Compound; Space group; observed; Functional; Static dielectric constant κ
Ba2SrMg3O6; C2; -; GGA-PBEsol; 12.8
hexagonal titanium orthosilicate; No. 186; Ti0.5Si0.5O2 (alloy): static permittivity = 23 (sol-gel film calcined at 600 C, 0.5 kHz to 13 MHz, approximate); GGA-PBEsol; 4.8